Computed values

crystal	symmetry	case	method	remark	result	experimental value
pyrochlore Ta₂Sn₂O₇	-	-	r2SCAN meta-GGA	-	E_form -2.36 eV per atom	-
AgLu₂La	P4/mmm	-	r2SCAN meta-GGA	-	E_form -0.09 eV per atom	-
BaNiAs	P63/mmc	-	r2SCAN meta-GGA	the magnetic order is undecided	net spin moment 0.08 Bohr magnetons per atom	-
TaHfB₃	Cmcm	-	r2SCAN meta-GGA	-	D_calc 12.51 g/cm^3; energy above the lowest-energy combination of other phases 18 meV/atom; E_coh 7.56 eV per atom; density of states at the Fermi energy 0.13 per eV per atom	-
BeO	I4/m	-	r2SCAN meta-GGA	-	D_calc 2.61 g/cm^3; E_coh 6.19 eV per atom	BeO (P63mc): cohesive energy 280.55 kcal/mol (single crystal, atomization enthalpy at 298.15 K); BeO (wurtzite, P63mc): density 3.01 g/cm³ (X-ray density)
ScKCs₂F₆	Fm3̄m	-	r2SCAN meta-GGA	-	E_form -3.60 eV per atom	-
NiAcGe₃	I4mm	-	r2SCAN meta-GGA	-	volume per atom 19.7 Å³/atom	-
guanajuatite (bismuth selenide)	-	-	HSE06 hybrid DFT	-	calculated energy band gap 1.54 eV	Bi2Se3 (phase not stated): band gap 0.3 eV (approximate value)
NaICl₄ (sodium tetrachloroiodate)	I4/mcm	-	r2SCAN+rVV10	without LO-TO splitting	top zone-centre optical mode 281 cm^-1	-
Mg₂CaTeO₆	R3	-	r2SCAN meta-GGA	-	εs 9.9	-
alpha-barium pentafluoroaluminate	-	-	r2SCAN meta-GGA	-	electronic dielectric constant 2.21; wavenumber of the lowest optical phonon at the Γ point 42 cm^-1; wavenumber of the highest vibrational mode at the Brillouin zone center with TO–LO splitting 733 cm^-1	-
Pd₂OBr₂	I4₁/amd	-	HSE06+D3	-	calculated energy band gap 1.69 eV	-
BiCs₂H	Pnma	-	r2SCAN meta-GGA	-	net spin moment 0.00 Bohr magnetons per atom	-
Bi₂BaK₄	R3m	element: Ba	PBEsol, harmonic	-	lowest q = 0 optical phonon frequency ω calculated with PBEsol (imaginary frequencies given as negative) 36 cm^-1; GGA-PBEsol frequency of the top Gamma-point phonon excluding the LO shift 132 cm^-1; lowest cell-doubling zone-boundary phonon frequency from PBEsol (imaginary frequencies given as negative) 22 cm^-1; largest imaginary phonon frequency from PBEsol (shown as negative, 0 if none) 0 cm^-1; ω_max (PBEsol phonons) 142 cm^-1; average phonon wavenumber in GGA-PBEsol 76 cm^-1	-
Sn₂NiBaSb	I4mm	-	r2SCAN meta-GGA	-	300 K resistivity of 8-nm-wide square nanowires calculated with the r²SCAN functional 32.5 μΩ·cm	-
CuSrH₃	Pm3̄m	-	r2SCAN meta-GGA	-	volume per atom 10.5 Å³/atom	-